Calculated properties

Crystal  Space group  Method  Remark  Formation enthalpy [eV atom⁻¹]
RuNbO4  Cmmm  DFT (LDA)  doubtful: it includes the strain energy of another functional's geometry  -2.18
ZrCr3N4  Cmmm  DFT (PBE)  not the ground state  -0.69
Pb4Cd2Se4TeS  Amm2  DFT (r2SCAN)  doubtful: it includes the strain energy of another functional's geometry  -0.59
Nb4ZnPbC2  P-6m2  DFT (PBEsol)  doubtful: it includes the strain energy of another functional's geometry  -0.37